{"formula": "underdense amorphous InGaZnO₄ of density 5.53 g/cm³", "case": "Zn atom (bonded to 4 O; 3.87 Å from the defect) at an O vacancy holding one H (charge -1; as H on metal; the missing O was bonded to 2 In and 1 Ga; nearest metals In at 1.9 Å, Ga at 1.9 Å, In at 2.1 Å, Zn at 3.9 Å and Zn at 3.9 Å)", "xc": "HSE06 on r2SCAN geometries", "remark": "such values missed their lab check; a learned potential made the glass; metals trap two of the electrons, and in HSE06 such forms are almost never as stable as charge +1", "⁶⁷Zn NMR quadrupolar coupling parameter C_Q [MHz]": 24.6}